Calculated properties

formula	symmetry	system	theory	remark	result
MoSeTe	#164	neutral selenium monovacancy, +1.2% biaxial strain in the (0001) plane of the ordered structure, 24-atom supercell	vdW-DF-C09	doubtful	net spin magnetization integrated over the cell 0.112 Bohr magnetons; largest local spin magnetic moment μ_spin 0.040 Bohr magnetons
α-silicon nitride	#159	neutral silicon monovacancy (site 2 of 2), 28 atoms per supercell	SCAN	-	net spin magnetization integrated over the cell 4 Bohr magnetons; largest local spin magnetic moment μ_spin 0.681 Bohr magnetons
ZnCr2S4	I41/amd	In substituting for Zn, 1 in 4	GGA-PBE	doubtful: the moment doesn't fit the electron count, so bands are partly filled on this k-mesh	net spin magnetization integrated over the cell 23.11 Bohr magnetons; largest local spin magnetic moment μ_spin 2.837 Bohr magnetons
naquite (iron monosilicide)	-	neutral iron monovacancy, 32 atoms per supercell	GGA-PBEsol	-	net spin magnetization integrated over the cell 1.998 Bohr magnetons; largest local spin magnetic moment μ_spin 0.518 Bohr magnetons
GeSi2N4	#6	neutral nitrogen monovacancy (site 3 of 8), 28 atoms per supercell	DFT-LDA	doubtful	net spin magnetization integrated over the cell 0.372 Bohr magnetons; largest local spin magnetic moment μ_spin 0.052 Bohr magnetons
B20 cobalt monosilicide	-	substitutional manganese on the cobalt site, 1 of 16 replaced	GGA-PBEsol	doubtful: the moment doesn't fit the electron count, so bands are partly filled on this k-mesh	net spin magnetization integrated over the cell 1.475 Bohr magnetons; largest local spin magnetic moment μ_spin 0.511 Bohr magnetons
ZrSn3S8	#166	substitutional antimony on the sulfur site (next to 2 Sn and 1 Zr), Sb doping level: 3.12%	GGA-PBE	doubtful	net spin magnetization integrated over the cell 0.495 Bohr magnetons; largest local spin magnetic moment μ_spin 0.130 Bohr magnetons
Y2Sc2AlPN4	#44	neutral yttrium monovacancy (site 2 of 2), 30 atoms per supercell	GGA-PBEsol	doubtful: the moment doesn't fit the electron count, so bands are partly filled on this k-mesh	net spin magnetization integrated over the cell 0.608 Bohr magnetons; largest local spin magnetic moment μ_spin 0.111 Bohr magnetons
tetragonal spinel manganese(II,III) oxide	-	substitutional cadmium on the manganese site (site 1 of 2), 1 of 12 replaced	HSE06 hybrid DFT	-	net spin magnetization integrated over the cell 17 Bohr magnetons; largest local spin magnetic moment μ_spin 4.432 Bohr magnetons
Hf3TiO8	#21	neutral hafnium monovacancy (site 2 of 2), 36 atoms per supercell	GGA-PBE	-	net spin magnetization integrated over the cell 4 Bohr magnetons; largest local spin magnetic moment μ_spin 0.628 Bohr magnetons
Si2C3	R-3m	B substituting for C (next to 4 Si), 16.7% B	GGA-PBEsol	doubtful	net spin magnetization integrated over the cell 0.201 Bohr magnetons; largest local spin magnetic moment μ_spin 0.070 Bohr magnetons
In3P2Sb	#156	substitutional tin on the antimony site, 1 of 4 replaced	r²SCANh	doubtful	net spin magnetization integrated over the cell 0.000 Bohr magnetons; largest local spin magnetic moment μ_spin 0.002 Bohr magnetons
rocksalt lithium chloride	#225	neutral chlorine monovacancy, 54 atoms per supercell	GGA-PBE	-	net spin magnetization integrated over the cell 1 Bohr magnetons; largest local spin magnetic moment μ_spin 0.014 Bohr magnetons
Li8BC7	#42	closely spaced dopants	GGA-PBE	-	net spin magnetization integrated over the cell 2 Bohr magnetons; largest local spin magnetic moment μ_spin 0.916 Bohr magnetons
ScZnAlO4	#160	substitutional tin on the aluminum site, 1 of 4 replaced	GGA-PBEsol	doubtful	net spin magnetization integrated over the cell 0.122 Bohr magnetons; largest local spin magnetic moment μ_spin 0.032 Bohr magnetons
Sc4YN5	#12	neutral scandium monovacancy (site 2 of 2), 50 atoms per supercell	r2SCAN meta-GGA	doubtful	net spin magnetization integrated over the cell 1 Bohr magnetons
tungsten trioxide	#129	substitutional phosphorus on the oxygen site (next to 1 W), -0.8% biaxial strain in the (001) plane, 1/24 doping	GGA-PBE	doubtful: the moment doesn't fit the electron count, so bands are partly filled on this k-mesh	net spin magnetization integrated over the cell 1.221 Bohr magnetons; largest local spin magnetic moment μ_spin 0.369 Bohr magnetons
Li2AgAl3O6	#12	neutral lithium on the aluminum site (site 1 of 2), 36 atoms per supercell	PBE+D3	doubtful	net spin magnetization integrated over the cell 1.995 Bohr magnetons
InGaN2	#156	neutral gallium monovacancy (site 1 of 3), 36 atoms per supercell	HSE06+D3(BJ)	-	net spin magnetization integrated over the cell 3 Bohr magnetons; largest local spin magnetic moment μ_spin 0.560 Bohr magnetons
Sc2Zn2InGaO8	#8	neutral scandium monovacancy (site 2 of 2), 28 atoms per supercell	PW91	-	net spin magnetization integrated over the cell 3 Bohr magnetons; largest local spin magnetic moment μ_spin 0.393 Bohr magnetons
Sc4AlN5	C2/m	neutral Sc vacancy (site 1 of 2), 30-atom cell	TPSS	doubtful	net spin magnetization integrated over the cell 1.069 Bohr magnetons
GeSc2Te4	-	substitutional antimony on the germanium site in a sheet, 1 of 4 replaced	r2SCAN meta-GGA	doubtful	net spin magnetization integrated over the cell 0.991 Bohr magnetons
AlInO3	#161	neutral aluminum monovacancy, 40 atoms per supercell	GGA-PBE	-	net spin magnetization integrated over the cell 3 Bohr magnetons; largest local spin magnetic moment μ_spin 0.315 Bohr magnetons
SnSi4C5	#82	neutral silicon monovacancy, 30 atoms per supercell	DFT-LDA	-	net spin magnetization integrated over the cell 2 Bohr magnetons; largest local spin magnetic moment μ_spin 0.518 Bohr magnetons